r2SCAN+rVV10//rev-vdW-DF2 predicts that CH3C(CH2)NCCHN on the mixed cobalt/silicon-terminated CoSi2 (110) surface (remark: the same calculation in rev-vdW-DF2 missed its lab check) has a formation energy (gas-phase references: CH4, NH3, H2) of 6.00 eV. HISS gives O interstitial near the m-HfO2(001)/a-SiO2 interface (0.3 Å into the monoclinic HfO2 from interface 2, bonded to 2 Si at charge +2, bonded to 2 Si at charge -2, Fermi level at the VBM of monoclinic HfO2, against O2 molecules) (remark: one site in one model; the defect moves or rebonds away from this site; not checked against measurements) a formation energy (q = +2) of -2.71 eV, a formation energy (q = 0) of 0.86 eV, a formation energy (q = -1) of 4.18 eV and a formation energy (q = -2) of 6.98 eV.